Simulation summary

tetragonal LaOCl (space group P4/nmm), neutral O vacancy, O-rich / DFT (r2SCAN) / formation energy without structural relaxation 6.87 eV / Δμ_tot 0.0 μ_B
Ti8CN7 (space group #225), neutral missing nitrogen atom (VN), site 4b at 0.5 0.5 0.5, N-rich / DFT (r2SCAN) / formation energy without structural relaxation 2.87 eV / Δμ_tot 0.0 μ_B
wolframite-type gallium orthotantalate, neutral missing tantalum atom (VTa), Ta-rich / DFT (r2SCAN) / formation energy without structural relaxation 18.91 eV / Δμ_tot 1 μ_B
CuBe (space group #221), neutral missing beryllium atom (VBe), Be-rich / DFT (r2SCAN) / formation energy without structural relaxation 1.24 eV / Δμ_tot 0.0 μ_B
Sc2TiRh5B2 (space group #127), neutral missing titanium atom (VTi), Ti-rich / DFT (r2SCAN) / formation energy without structural relaxation 3.31 eV / Δμ_tot 0.0 μ_B
In4Se3S (space group P63mc), neutral S vacancy, S-rich / r2SCAN+rVV10 / formation energy without structural relaxation 3.12 eV / Δμ_tot 0.0 μ_B
MgCdGe2P4 (space group I-4), neutral Mg vacancy, Mg-rich / DFT (r2SCAN) / formation energy without structural relaxation 4.56 eV
1T-zirconium disulphide (space group #164), neutral missing sulfur atom (VS), S-rich / r2SCAN+rVV10 / formation energy without structural relaxation 4.35 eV / Δμ_tot 0.0 μ_B
FeGa5 (space group #140), neutral missing iron atom (VFe), Fe-rich / DFT (r2SCAN) / formation energy without structural relaxation 1.20 eV / Δμ_tot -2.3 μ_B
TaPd2 (space group #71), neutral missing tantalum atom (VTa), Ta-rich / DFT (r2SCAN) / formation energy without structural relaxation 3.01 eV / Δμ_tot 0.0 μ_B
ZnBe2Se3 (space group #9), neutral missing selenium atom (VSe), site 4a at 0.14 0.1 0.39, Se-rich / DFT (r2SCAN) / formation energy without structural relaxation 4.89 eV / Δμ_tot 0.0 μ_B
D022 niobium trialuminide (space group #139), neutral missing niobium atom (VNb), Nb-rich / DFT (r2SCAN) / formation energy without structural relaxation 3.02 eV / Δμ_tot 0.0 μ_B
hexagonal dilithium peroxide, neutral missing oxygen atom (VO), O-rich / DFT (r2SCAN) / formation energy without structural relaxation 1.52 eV / Δμ_tot 0.0 μ_B
Sc12Fe6Sn (space group #204), neutral missing iron atom (VFe), Fe-rich / DFT (r2SCAN) / formation energy without structural relaxation 0.54 eV / Δμ_tot -2.6 μ_B
Ge2SeS (space group P21/m), neutral Ge vacancy, site 2e at 0.36 0.25 0.88, Ge-rich / r2SCAN+rVV10 / formation energy without structural relaxation 1.76 eV / Δμ_tot 0.0 μ_B
antiperovskite Co3ZnC, neutral missing cobalt atom (VCo), Co-rich / DFT (r2SCAN) / formation energy without structural relaxation 1.23 eV / Δμ_tot 2.1 μ_B
CaCoSi (space group #129), neutral missing calcium atom (VCa), Ca-rich / r2SCAN+rVV10 / formation energy without structural relaxation 2.67 eV / Δμ_tot 0.0 μ_B
La8Cu7O19 (space group C2/c), neutral O vacancy, site 8f at 0.05 0.47 0.97, O-rich / DFT (r2SCAN) / formation energy without structural relaxation 3.29 eV / Δμ_tot 2 μ_B
Zn4SeS3 (space group #215), neutral missing sulfur atom (VS), S-rich / DFT (r2SCAN) / formation energy without structural relaxation 4.58 eV / Δμ_tot 0.0 μ_B
Lu2TiO5 (space group #62), neutral missing lutetium atom (VLu), site 4c at 0.14 0.25 0.56, Lu-rich / DFT (r2SCAN) / formation energy without structural relaxation 15.47 eV / Δμ_tot 1 μ_B
WC-type molybdenum mononitride, neutral missing nitrogen atom (VN), N-rich / DFT (r2SCAN) / formation energy without structural relaxation 0.33 eV / Δμ_tot 0.0 μ_B
Sr2Bi2Ti2OF2 (space group #139), neutral missing oxygen atom (VO), O-rich / DFT (r2SCAN) / formation energy without structural relaxation 6.23 eV / Δμ_tot 0.1 μ_B
Cu2ZnIn2S5 (space group #8), neutral missing zinc atom (VZn), Zn-rich / DFT (r2SCAN) / formation energy without structural relaxation 2.21 eV
GaAlAsP (space group #160), neutral missing gallium atom (VGa), Ga-rich / DFT (r2SCAN) / formation energy without structural relaxation 4.88 eV
Bi2W2O9 (space group Pbcn), neutral O vacancy, site 8d at 0.25 0.01 0.41, O-rich / DFT (r2SCAN) / formation energy without structural relaxation 4.23 eV / Δμ_tot 0.0 μ_B
Mg5CdO6 (space group #12), neutral missing cadmium atom (VCd), Cd-rich / DFT (r2SCAN) / formation energy without structural relaxation 5.61 eV
MgAlON (space group Pca21), neutral Mg vacancy, Mg-rich / DFT (r2SCAN) / formation energy without structural relaxation 8.06 eV
Ba2CaSnSe4 (space group #10), neutral missing calcium atom (VCa), Ca-rich / r2SCAN+rVV10 / formation energy without structural relaxation 6.74 eV / Δμ_tot 0.0 μ_B
SrCa6Ir (space group #15), neutral missing calcium atom (VCa), site 8f at 0.15 0.07 0.54, Ca-rich / DFT (r2SCAN) (remark: ends as Sr on Ca's site beside a vacancy of Sr) / formation energy without structural relaxation 1.92 eV / Δμ_tot 0.3 μ_B
MgTi3N4 (space group #65), neutral missing magnesium atom (VMg), Mg-rich / DFT (r2SCAN) / formation energy without structural relaxation 3.01 eV / Δμ_tot 0.0 μ_B
TbSnGe (space group #63), neutral missing terbium atom (VTb), Tb-rich / DFT (r2SCAN) / formation energy without structural relaxation 4.42 eV
SrSn2O3 (space group Pcca), neutral O vacancy, site 8f at 0.07 0.16 0.95, O-rich / r2SCAN+rVV10 / formation energy without structural relaxation 4.92 eV / Δμ_tot 0.0 μ_B